Compound, Symmetry, Theory, Result
orthorhombic BiAsSe3, No. 62, r²SCAN+rVV10, shear modulus of elasticity 10 GPa; Young's modulus of elasticity 27 GPa
In5Ga2N7, P31, r²SCAN, V/N 14 Å^3/atom
triclinic YCo4Sn2GeSb9, No. 1, r²SCAN+rVV10, heat of formation -0.2 eV/atom
Se11S, C2, strained cells' stresses (r²SCAN+rVV10), longitudinal modulus used as AMSET input 35 GPa
rhombohedral ZrNb8, No. 148, linear response in r²SCAN, electron-phonon interaction constant λ 2.03
monoclinic Ni3PdSi4, No. 11, "phonons alone in r²SCAN, at 300 K", r2SCAN electron mean free path at room temperature 10.1 nm
orthorhombic AlGe2As(010), No. 25, r²SCAN, surface energy 1.1 J m⁻²
monoclinic Ag3ZrTeI5, No. 8, r²SCAN+rVV10, heat of formation -0.5 eV/atom